DFT results

ordered Cs0.25K0.5Li0.25Cl (Cmcm, No. 63) / r2SCAN+rVV10 / E_form -2.25 eV atom⁻¹
CaWF5 (C2/c, No. 15) / r2SCAN+U / m_e* along c 0.59 m₀ / b-axis electron effective mass 0.68 m₀ / effective electron mass along a* 0.84 m₀